Calculated properties

| compound | case | method | remark | core-level C 1s binding-energy shift (relative to C bonded to 3 H and Si in gaseous SiMe3(NMe2)) [eV] |
|---|---|---|---|---|
| bare InP(110) | C atom (in C3H9Si; bonded to 3 H and Si; one of 3 alike) of the adsorbed product of the step SiMe3(NMe2) → SiMe3* + NMe2*, coverage 0.68 per nm² | HSE06 ΔSCF on r²SCAN+rVV10 geometries | not checked against measurements; the product may have lower forms | -0.88 |